Within LAK on r2SCAN geometries, an In atom (neighbours O at 2.06, 2.13, 2.19, 2.26 and 2.34 Å; nearest metal In at 3.04 Å; 2.49 Å from the defect) at an O vacancy (charge +1; the missing O was bonded to 4 In; nearest metals In at 1.9 Å, In at 2.3 Å, In at 2.5 Å, In at 2.7 Å and In at 3.6 Å) in amorphous indium gallium zinc oxide with an atomic ratio of In:Ga:Zn = 2:1:1 (remark: not checked against measurements; a learned potential made the glass; the isotropic part lacks core polarization; this form is never the stable one in HSE06) is found to have an isotropic hyperfine constant A_iso of ¹¹⁵In of 111 MHz, a principal ¹¹⁵In hyperfine coupling constant of least magnitude of 102 MHz, a principal value of A(¹¹⁵In) with the second-largest magnitude of 103 MHz and a principal ¹¹⁵In hyperfine coupling constant of greatest magnitude of 127 MHz.
Within rev-vdW-DF2, the band of the Si-N stretch of NH2 bonded to Si (mixed with the motion of the slab's own bonds; rock of NH2 bonded to Si; 2 modes per cell) at the reacting site before the step N-H* + HfCl4 → N-HfCl3* + HCl on (101)-oriented alpha-cristobalite SiO2 with 4.9 surface NH2 sites per nm² (supercell cross-section 1.6 nm²) (remark: such values missed their lab check in r2SCAN+rVV10; one of several forms of this termination) is found to have an intensity-weighted centroid of the harmonic frequencies of 869 1/cm.
Zn-Hf co-doped wurtzite Al0.75Sc0.25N with 8.33% Zn and 8.33% Hf on the cation sites (unstressed single-domain crystal, disorder represented by a single Al28Sc12Hf4Zn4N48 quasirandom cell) was studied in hybrid DFT (HSE06) (remark: not checked against measurements), where its piezoelectric constant e33 equals 2.59 C/m², its piezoelectric constant e31 equals -0.70 C/m², its piezoelectric constant e15 equals -0.26 C/m² and its piezoelectric stress constant e31,f of a clamped thin film equals -2.38 C/m².
Within DFT (r2SCAN), a near-interface Si vacancy in SiO2/Si(110) (4-fold Si-coordinated site in Si, 8.6 Å away from interface 1, EF = EV(Si), μ from elemental Si) (remark: one site in one model; not checked against measurements) is found to have a formation energy for a defect charge of +2 of 4.29 eV, a formation energy for a defect charge of +1 of 4.01 eV, a formation energy for a defect charge of 0 of 3.99 eV, a formation energy for a defect charge of -1 of 4.50 eV and a formation energy for a defect charge of -2 of 5.21 eV.
interstitial O in a stack of monoclinic ZrO2(010) between TiN(001) electrodes with 5.5 more O per nm² (2.4 Å inside the electrode from interface 1, 9.2×10¹³ per cm²) was studied in LAK (remark: one site in one model; the defect moves or rebonds away from this site; only its sign was checked against measurements), where its electron Schottky barrier shift (positive if the effective work function rises) equals -0.04 eV.
Within r2SCAN+rVV10, a gain peak (mostly the Si-H stretch of SiH3 bonded to Si; the higher in wavenumber of 2 such) in the infrared difference spectrum (after less before, reacting groups only, field normal to the surface, 20 cm-1 line width) of the step Si2H6(g) → Si2H5* + H* (at neighbouring atoms of two dimers in one row (bare Si and bare Ge)) on (2×1) reconstruction of clean Si(001) (supercell cross-section 2.4 nm²) (remark: the product may have lower forms) is found to have a harmonic frequency of 2221 1/cm.
Within r2SCAN+rVV10//rev-vdW-DF2, atomic O adsorbed on Ni/Si-terminated NiSi(111) precovered with 10.4 O per nm² (cell cross-section 1.16 nm^2) (remark: the same calculation in rev-vdW-DF2 missed its lab check on clean surfaces; the surface itself rearranges; the layer rearranges into a lower form than its reference; the layer has a lower arrangement that the search missed; the search may have missed a lower arrangement of the layer; may include a further rebuilding of the surface) is found to have an E_form using H2O gas and H2 gas as references of -1.66 eV and an adsorption energy difference from the bare surface (positive if weaker) of -0.24 eV.
HfTe3 (space group P21/m) (r2SCAN structure, axes b < a < c) was studied in DFT (r2SCAN) (remark: without dispersion, so weakly bound layers or chains may lie too far apart), where its constant-mean-free-path ρλ (harmonic mean over the three principal axes) equals 32.9 ×10⁻¹⁶ Ω m².
Within HSE06-D3(BJ)//r2SCAN+rVV10, the reaction Hf(HCOO)* + F* + HCOOH(g) → Hf(HCOO)2* + HF(g) at a top Hf atom (originally bonded to 6 F) on amorphous HfF4 (1.39 nm^2 surface supercell) (remark: not checked against measurements; one site of one small amorphous model) is found to have a ΔE of ligand uptake of -0.02 eV.
Within PBEsol ΔSCF on HSE06 geometries, an Al atom (bonded to 3 O at 1.79 to 1.86 Å and 1 Al at 2.69 Å; 1.6 Å from the defect's centre; 5.4 Å into the amorphous Al2O3 from the interface) at an O vacancy (charge 0; 5.8 Å into the amorphous Al2O3 from the interface) in a stack of Al2O3 film on a cation-terminated (001) In0.5Ga0.5As substrate (remark: atoms' shifts narrowly missed their lab check; one small model of the interface; the alloy is an ordered stand-in; the frozen core made Al's shifts 12% off in test molecules) is found to have an Al 2p core-level shift with respect to the mean binding energy in the interior of a-Al2O3 without the defect of -0.98 eV, an Al 2p binding energy shift due to initial-state effects, relative to the line averaged over the interior of the amorphous Al2O3 before the defect is introduced of -0.51 eV and a final-state shift ΔEFS(Al 2p) vs. the mean line inside a-Al2O3 without the defect of -0.47 eV.
the gas-phase reaction SiMe3(NEtMe) → SiMe3 + NEtMe was studied in a collision-limit estimate on ωB97M(2)//PBE0-D3(BJ) (remark: not checked against measurements), where its log10 of an upper bound on the high-pressure rate constant in s⁻¹ at 200 °C equals -24.5, its log10 of an upper bound on the high-pressure rate constant in s⁻¹ at 300 °C equals -16.8 and its log10 of an upper bound on the high-pressure rate constant in s⁻¹ at 400 °C equals -11.4.
the gas-phase dissociative electron attachment e⁻ + TiF4(thf) → TiF3(thf) + F⁻ (thf: tetrahydrofuran) was studied in r2SCAN-D4//ωB97X-D3(BJ) (remark: not checked against measurements), where its thermochemical threshold at 0 K equals 2.58 eV.
MoO2Cl2 adsorbed on a full inhibitor layer of acetylacetone (enol) (bound by Hacac → C5H7O2* + ½ H2; 3.3 per nm²), less one molecule per cell, on bare Mo(110) (1.54 nm² cell) was studied in transition-state theory on rev-vdW-DF2//r2SCAN+rVV10 (remark: not checked against measurements; its electronic state is in doubt; with estimated vibrations), where its Arrhenius activation energy of molecular desorption at 400 °C equals 2.69 eV, its 250 °C rate constant for desorption as the intact molecule, as log10(k/s⁻¹) equals -7.8, its 400 °C rate constant for desorption as the intact molecule, as log10(k/s⁻¹) equals -2.0 and its 550 °C rate constant for desorption as the intact molecule, as log10(k/s⁻¹) equals 1.7.
Within LAK on r2SCAN geometries, an O atom (bonded to 2 In and 1 Ga; to 2 In, 1 Ga and 1 Zn without the defect; 3.36 Å from the defect) at an O vacancy (charge 0; the missing O was bonded to 1 In, 1 Ga and 1 Zn; nearest metals In at 1.7 Å, Zn at 2.0 Å, Ga at 2.1 Å, Zn at 2.8 Å and Ga at 3.1 Å) in a-InGaZnO4 obtained at a quenching rate of 3 K ps⁻¹ (remark: such values missed their lab check; a learned potential made the glass; it may ionize in a larger cell) is found to have a ¹⁷O NMR quadrupolar coupling parameter C_Q of 3.94 MHz.
Within r2SCAN+rVV10, polar orthorhombic (Pca21) Hf0.5Zr0.5O2 with Y on 6.25% of the cation sites and compensating vacancies on 1.56% of the O sites ((001) epitaxial film, biaxial strain of -3%, alloy modelled by one Hf15Zr15Y2O63 SQS, spatially uniform switching via a tetragonal structure) (remark: not checked against measurements) is found to have a ΔEsw (switching barrier) of 48.3 meV per formula unit, an energy of the polarization-reversed state with respect to the starting state, for a fixed dopant arrangement of 20.0 meV per formula unit and a spontaneous polarisation along c, taken as half the switched charge of 56.9 μC cm⁻².
an extra In atom in amorphous sp²-bonded BN (q = +1, midgap Fermi level, mean over the most stable site in each supercell) was studied in HSE06 on r2SCAN geometries (remark: not checked against measurements; the glass is a bond-switching model; the glass settled further in some cells), where its solution energy relative to an isolated In atom equals -2.14 eV.
Within ωB97X-D3(BJ), gaseous Ni(CO)3 (name: tricarbonylnickel) is found to have a centre-to-ligand Ni–C distance of 1.810 angstrom and a C–Ni–C valence angle of 120 °.
Si on Hf's site next to interstitial H in monoclinic HfO2 (space group P21/c) (charge 0, spin 1/2, about C1 symmetry) was studied in DD-PBE0 on HSE06 geometries (remark: this charge is never the stable one), where its net unpaired spin on all hydrogen atoms combined equals 0.23 electrons, its net unpaired spin on all hafnium atoms combined equals 0.03 electrons, its net unpaired spin on all oxygen atoms combined equals 0.36 electrons and its net unpaired spin on all silicon atoms combined equals 0.38 electrons.
An O atom (neighbours Ga at 1.93 Å (which has 5 O), In at 2.02 Å (5 O), In at 2.13 Å (6 O)) in amorphous oxide of In and Ga in the atomic ratio 1:1 (quenched, defect-free, sample ID 3, 1 eV broadening applied, energy calibrant: measured ZnO peak) was studied in LAK with a full core hole on r2SCAN geometries (remark: not checked against measurements; a learned potential made the glass), where its absolute height of the 1st of 4 peaks in the oxygen K-edge absorption spectrum equals 0.94 Mb, its σ_abs at O K-edge peak 2 of 4 equals 0.73 Mb, its absolute height of the 3rd of 4 oxygen K-edge absorption peaks equals 0.68 Mb and its cross section at the 4th of 4 maxima in the O K-edge XANES equals 0.47 Mb.
Ruddlesden-Popper Ca3Ti2O7 ((001) film at -2% biaxial strain, space group Cmc21, the ideal Ruddlesden-Popper cell's axes a ≤ b, single domain at 0 K and fixed strain) was studied in r2SCAN+rVV10 with PBEsol's Born charges and ε∞ (remark: this method missed its lab check; the cell is polar, so this may be a frozen ferroelectric's response), where its lowest principal static dielectric constant equals 29.3, its principal static dielectric constant ε2 (ε1 ≤ ε2 ≤ ε3) equals 72.3 and its largest principal static dielectric constant equals 78.0.
a lone Cu adatom on the Ag-alloyed Ru(0001) surface, with Ag in 25% of top-layer sites was studied in DFT-PBEsol (remark: the same calculation in r2SCAN+rVV10 missed its lab check on metal adatoms; the added element's arrangement is assumed), where its adatom binding energy relative to the free atom (negative = bound) equals -3.621 eV.
Within rev-vdW-DF2//r2SCAN+rVV10, the reaction Al(CH3COO)* + CH3COOH(g) → Al(CH3COO)2* + H* (on O) at a top Al atom (originally bonded to 3 O) on bare amorphous Al2O3 (1.11 nm² cell) (remark: not checked against measurements; one patch of a glass that a learned potential made) is found to have a ΔE of ligand uptake of -2.71 eV.
SiI3CH2CHCH2 adsorbed on Si-terminated IrSi(011) (axes b < a < c) was studied in optB88-vdW//rev-vdW-DF2 (remark: the same calculation in rev-vdW-DF2 missed its lab check on binding energies), where its Gibbs adsorption energy within the harmonic approximation at 200 °C and 10 Pa equals 0.12 eV, its Gibbs adsorption energy within the harmonic approximation at 300 °C and 10 Pa equals 0.45 eV and its Gibbs adsorption energy within the harmonic approximation at 400 °C and 10 Pa equals 0.78 eV.
A carbon dopant on a gallium site (C_Ga) in gallium arsenide (GaAs) (defect charge +1, conc. 1E20 cm-3, temp. 300 K, relaxation-time approx., w/o free-carrier scattering) was studied in r2SCAN + T-matrix and Boltzmann transport (remark: this method missed its lab check on dopants that give free carriers; the defect's scattering is probably a little low), where its phonon frequency at 50% thermal conductivity accumulation equals 1.5 THz and its phonon mean free path (MFP) at which cumulative κ reaches 50% of the total equals 280 nm.